DFT results

We ran DFT (PBEsol) on CuBi2S3F (P21/m, No. 11) and found that its shortest S–X distance (X in the first shell) is 2.326 Å and its distance from sulfur to the furthest atom in its first coordination sphere is 2.855 Å.

We ran r2SCAN meta-GGA on Sn4Ge2S3Te3 (P2/m, No. 10) and found that its shortest S–X distance (X in the first shell) is 2.666 Å and its distance from sulfur to the furthest atom in its first coordination sphere is 3.291 Å.

When Ta2PdS6 (C2/m, No. 12) is calculated with r2SCAN+D3(BJ), the shortest S–X distance (X in the first shell) is 2.330 Å and the distance from sulfur to the furthest atom in its first coordination sphere is 2.602 Å.

When In2S3 (Cc, No. 9) is calculated with HSE06 hybrid DFT, the shortest S–X distance (X in the first shell) is 2.442 Å and the distance from sulfur to the furthest atom in its first coordination sphere is 2.748 Å.

When VMo2S4 (C2/m, No. 12) is calculated with DFT (PBEsol), the shortest S–X distance (X in the first shell) is 2.365 Å and the distance from sulfur to the furthest atom in its first coordination sphere is 2.544 Å.

When C6H4Br2O2S (Pc, No. 7) is calculated with r2SCAN+D3(BJ), the shortest S–X distance (X in the first shell) is 1.724 Å and the distance from sulfur to the furthest atom in its first coordination sphere is 1.725 Å.

When In2Ga4TeS3Se2 (Cm) is calculated with HSE06+D3, the shortest S–X distance (X in the first shell) is 2.343 Å and the distance from sulfur to the furthest atom in its first coordination sphere is 2.544 Å.

We ran r2SCAN+D3(BJ) on Zr2VS4Te2 (Cm, No. 8) and found that its shortest S–X distance (X in the first shell) is 2.372 Å and its distance from sulfur to the furthest atom in its first coordination sphere is 2.565 Å.

We ran r2SCAN meta-GGA on Cu4PbSiS4Se2 (Cm, No. 8) and found that its shortest S–X distance (X in the first shell) is 2.160 Å and its distance from sulfur to the furthest atom in its first coordination sphere is 2.371 Å.

When S (C2/c, No. 15) is calculated with HSE06+D3, the shortest S–X distance (X in the first shell) is 1.970 Å and the distance from sulfur to the furthest atom in its first coordination sphere is 2.142 Å.

We ran r2SCAN+D3(BJ) on C10H4Bi2S2 (P21/c, No. 14) and found that its shortest S–X distance (X in the first shell) is 1.707 Å and its distance from sulfur to the furthest atom in its first coordination sphere is 1.742 Å.

We ran HSE06 hybrid DFT on Ag4SnSiS6 (Cm, No. 8) and found that its shortest S–X distance (X in the first shell) is 2.087 Å.